Calculated properties

1. Ca2Al2Sn2O9 (Pbcn), Cr on Sn's site: hybrid DFT (HSE06) transition level above valence band (+2/+1) 0.42 eV, transition level below conduction band (+2/+1) 4.41 eV, transition level above valence band (+1/0) 1.24 eV, transition level below conduction band (+1/0) 3.60 eV, transition level above valence band (0/-1) 2.49 eV, transition level below conduction band (0/-1) 2.35 eV